Computed values

tetragonal BaCa2LaNi in No. 123 / WC / DOS within ~0.4 eV of EF 1.004 states/eV per atom
PbTe3 in P4/mmm, on the lattice of SnTe3 / HSE06 (remark: doubtful: the k-mesh, or the interpolation on it, may be too coarse) / DOS within ~0.2 eV of EF 0.319 states/eV per atom / average electron speed at the Fermi level 14.19 10⁵ m/s
triclinic WV4 in No. 2 / HSE12s / average volume per atom 14 Å³ per atom
LaPt2Al2 in P4/mmm / HSE06 / average volume per atom 20 Å³ per atom